DFT results

one adsorbed C atom on the bare (100) surface of ZrN by r²SCAN+rVV10 (remark: the program warned about an electronic state) -> distance to the nearest Zr atom (at the easiest hop's saddle) 2.14 Å, height above the clean surface's outermost atom (at the easiest hop's saddle) 1.45 Å, Bader charge (at the easiest hop's saddle) -1.01 e, magnitude of its Hirshfeld spin moment (at the easiest hop's saddle) 0.00 μB